{"formula": "CeRuAsN", "sg": "P4/nmm", "case": "(001) surface", "xc": "RPBE", "H adsorption energy (RPBE) [eV]": 0.81, "E_ads of OH (RPBE) [eV]": -1.52, "ΔE(*H) − ΔE(*OH) (GGA-RPBE) [eV]": 2.32}